CaAgSn2 (P4/nmm) (on the lattice of CaAgBi2) was studied in vdW-DF-cx, where its calculated band gap equals 0.00 eV.
Fe2 Ni3 Pd3 (Pmmm) (-3% biaxial strain parallel to (001)) was studied in HISS, where its calculated band gap equals 0.00 eV.
Pt1 S6 Sn1 Zr1 (P3m1) (+1% biaxial strain parallel to (0001)) was studied in HSE06+D3, where its calculated band gap equals 1.41 eV.
Within HSE06, Br6 Cd1 Cr1 In1 (P312) is found to have a calculated band gap of 1.52 eV.